BiTaLi6O8 (Fmm2, orthorhombic), under uniaxial strain of -3% in the [010] direction by r²SCAN (remark: doubtful) -> directionally averaged hole effective mass (harmonic mean) 2.601 m₀
PbHfMg2 (P4/mmm, tetragonal), sheared by +4.5% between the [100] and [001] axes by GGA-PBEsol -> density of electronic states g(E) within roughly 0.2 eV on either side of the Fermi level 0.462 states/eV per atom, mean magnitude of the group velocity on the Fermi surface 5.853 10⁵ m/s, ΔE vs. the undeformed cell 6.704 meV per atom, shear stress τ 2.211 GPa
ZnRuLaSr3O8 (Amm2, orthorhombic) by GGA-PBEsol -> largest single-site spin moment (m_max) 1.402 μB
TiCo7 (Fm-3m), -1.5% biaxial strain in the (001) plane by r²SCAN (remark: doubtful) -> density of electronic states g(E) within roughly 0.2 eV on either side of the Fermi level 0.656 states/eV per atom, spin polarization ratio near the Fermi energy -75.62 %, largest single-site spin moment (m_max) 2.081 μB
carbon bisulfide (CS2) (Pa-3, cubic), +1.6% (001) biaxial strain, out-of-plane dimension fixed by SOGGA11-X -> calculated band gap 6.13 eV
ramsdellite titanium(IV) oxide, uniaxial ε_[010] = +3%, ε⊥ = 0 by GFN1-xTB (tight binding) (remark: doubtful) -> electron effective mass 3.81 m₀ [expt.: unstrained TiO2 (anatase, I41/amd): electron mass = 1 m_e (smallest effective mass, slightly oxygen-deficient)]
U4B3C5 (Pmm2, orthorhombic), uniaxial ε_[100] = +3.6%, ε⊥ = 0 by SG4 -> density of electronic states g(E) within roughly 0.4 eV on either side of the Fermi level 1.281 states/eV per atom
stannous selenide (SnSe) (I4/mmm, tetragonal) by TM -> density of electronic states g(E) within roughly 0.2 eV on either side of the Fermi level 0.124 states/eV per atom
SnPu3 (P4mm, tetragonal) by HSE03 -> magnetization M 0.00 Bohr magnetons per atom
Sc3In5 (Cmmm) by BEEF-vdW -> average volume per atom 23.3 Å³ per atom
YGe3 (Cmcm, orthorhombic), under 8 GPa by GGA-PBEsol -> density of electronic states g(E) within roughly 0.2 eV on either side of the Fermi level 0.296 states/eV per atom
W4HfSe10 (P-3m1, trigonal) by rev-vdW-DF2 -> average volume per atom 21.2 Å³ per atom
Cd5MgSe3Te3 (Pm, monoclinic) by HSE12s -> calculated band gap 1.38 eV
Na5H4F (R-3m, rhombohedral) by r²SCAN -> heat of formation -0.83 eV per atom
GaCdMn4C2 (P-6m2, hexagonal), lattice fixed to that of Mn4ZnGaC2 by SCAN -> magnetization M 1.22 Bohr magnetons per atom
CdHg3S4 (Pmm2) by revPBE0 -> calculated band gap 1.55 eV
Sc5SiSeS3 (Cm) by DFT-LDA -> density of electronic states g(E) within roughly 0.2 eV on either side of the Fermi level 0.454 states/eV per atom
Y2CuGe6 (Amm2) by GGA-PBEsol -> heat of formation -0.50 eV per atom
PdPt7 (Fm-3m, cubic) by DFT-LDA (remark: doubtful: it includes the strain energy of another functional's geometry) -> heat of formation 0.01 eV per atom
CoCrCaC2 (I-4m2, tetragonal), collinear up-up-down state by GGA-PBEsol (remark: doubtful) -> magnetization M 0.07 Bohr magnetons per atom
Al3Pd2U (P6/mmm, hexagonal) by PBEsol+D3(BJ) (remark: not the ground state) -> magnetization M 0.36 Bohr magnetons per atom
Pd2SSe (P-4m2, tetragonal) by GAM -> heat of formation -0.16 eV per atom
SbAlBP3 (Imm2, orthorhombic) by HSE -> calculated band gap 0.00 eV
TlLi2AsS4 (I-42m, tetragonal) by PET-OMat-S (machine-learned potential) -> lowest zone-center optical phonon frequency (negative if imaginary) 50.36 1/cm
C28H26Sn2 (P-1, triclinic) by DFT-LDA (remark: doubtful: it includes the strain energy of another functional's geometry) -> heat of formation 0.09 eV per atom
Mn2BaNP (Cmcm, orthorhombic) by MACE-MPA-0 (machine-learned potential) (remark: not the ground state) -> average volume per atom 15.9 Å³ per atom
GaPd2Ti2Sb (Ama2, orthorhombic), under 10 GPa by r²SCAN -> calculated min. direct gap 0.719 eV
CsBrF2 (P63/mmc, hexagonal), lattice fixed to that of CsIF2 by HSE -> elastic stiffness constant C33 19.35 GPa, elastic stiffness constant C44 0.84 GPa, Poisson's ratio (Hill) 0.396, polycrystalline P-wave velocity 1.990 km s⁻¹, S-wave velocity of the polycrystalline material 0.826 km s⁻¹, elastic-constant Debye temperature TD 85.85 K
Ti4N3 (Cmmm) by r²SCAN -> lattice parameter a 5.967 Å, b-axis lattice constant 8.423 Å, c-axis lattice parameter 3.000 Å, ρ 5.142 g/cc, mean nearest-neighbour distance 2.079 Å
Co2MnGe (Fm-3m, cubic), -1% biaxial strain parallel to (111) by rVV10 -> magnetization M 1.25 Bohr magnetons per atom [expt.: unstrained Co2MnGe (Fm-3m): saturation moment per atom = 1.28 μB]
Al6Fe5Mn (P4/mmm, tetragonal), sheared by +1.12% between the [110] and [001] axes by GGA-PBEsol -> magnetization M 0.45 Bohr magnetons per atom
HfV2WO10 (P4) by HSE -> heat of formation -2.57 eV per atom